- Ti2N2ClBr (Pmm2), (001) in-plane biaxial strain of -1.5%: DFT-LDA min. optical phonon freq. at Γ (imag. as negative) 79.76 cm⁻¹
- Ga3AlAs4 (P-4m2), (001) in-plane biaxial strain of -1%: GGA-PBEsol min. optical phonon freq. at Γ (imag. as negative) 63.81 cm⁻¹
- SrZrO3 (P4mm): GGA-PBEsol min. optical phonon freq. at Γ (imag. as negative) 62.28 cm⁻¹, mean electronic dielectric constant ε_∞ 4.560, static refractive index n(0) averaged over directions 2.135, refractive index difference n_e − n_o -0.019
- cubic RbCdF3 (Pm-3m): GGA-PBEsol min. optical phonon freq. at Γ (imag. as negative) 56.12 cm⁻¹, mean electronic dielectric constant ε_∞ 2.481, static refractive index n(0) averaged over directions 1.575, refractive index difference n_e − n_o 0.000